DFT results

We ran r2SCAN on HSE06 geometries on N on O's site next to P on Si's site in ZrSiO4 (I41/amd) (charge +1, spin 1/2, about Cs symmetry, nucleus: Si with 4 O at 1.62 to 1.63 Å, 3.55 Å from the atom with the most spin, mean of 2 alike) and found that its spin-up minus spin-down electron count in the atom's Voronoi cell is 0.000 electrons.

We ran r2SCAN on HSE06 geometries on Nb_Zr-F_i in baddeleyite (zirconium(IV) oxide) (charge -2, spin 1, about C1 symmetry, nucleus: F with 3 Zr at 2.20 to 2.40 Å and 5 O at 2.30 to 2.53 Å, part of the defect, 3.28 Å from the atom with the most spin) and found that its spin-up minus spin-down electron count in the atom's Voronoi cell is 0.007 electrons.

We ran PBEsol on HSE06 geometries on the Pd_Si defect in zincblende SiGe (F-43m) (an ordered alloy, charge +1, spin 1/2, about C3v symmetry, nucleus: Si with 4 Ge at 2.40 Å, 5.99 Å from the atom with the most spin, mean of 3 alike) (remark: sensitive to the k-mesh) and found that its spin-up minus spin-down electron count in the atom's Voronoi cell is 0.015 electrons.

When Pd on Al's site in wurtzite AlN (P63mc) (charge 0, spin 3/2, about C3v symmetry, nucleus: Pd with 4 N at 2.08 to 2.10 Å, part of the defect and with the most spin) is calculated with DD-PBE0 on HSE06 geometries, the spin-up minus spin-down electron count in the atom's Voronoi cell is 1.422 electrons.

When F on O's site next to Sc on Hf's site in HfO2 (Pca21) (charge +1, spin 1/2, on the O site with 3 Hf at a mean 2.10 Å, about C1 symmetry, nucleus: Hf with 7 O at 2.03 to 2.24 Å, 2.24 Å from the atom with the most spin) is calculated with r2SCAN on HSE06 geometries (remark: a lower, rearranged state exists; the electron may be partly the host's own), the spin-up minus spin-down electron count in the atom's Voronoi cell is -0.012 electrons.

We ran r2SCAN on HSE06 geometries on the S_O defect in rutile tin(IV) oxide (P4_2/mnm) (charge +1, spin 1/2, about C2v symmetry, nucleus: Sn with 6 O at 2.06 to 2.10 Å, 3.75 Å from the atom with the most spin, mean of 2 alike) (remark: this charge is never the stable one) and found that its spin-up minus spin-down electron count in the atom's Voronoi cell is -0.001 electrons.

When Al_Y-H_i in cubic yttrium sesquioxide (charge +2, spin 1/2, on the Y site with 6 O at a mean 2.28 Å, about C1 symmetry, nucleus: Al with 4 O at 1.80 to 1.82 Å, part of the defect, 3.09 Å from the atom with the most spin) is calculated with PBEsol on HSE06 geometries, the spin-up minus spin-down electron count in the atom's Voronoi cell is -0.003 electrons.

We ran r2SCAN on HSE06 geometries on the Ru_Si defect in 4H-carborundum (4H polytype, charge -1, spin 1/2, on the hexagonal site of Si, about Cs symmetry, nucleus: Si with 4 C at 1.87 to 1.90 Å, 3.09 Å from the atom with the most spin, mean of 2 alike) and found that its spin-up minus spin-down electron count in the atom's Voronoi cell is 0.008 electrons.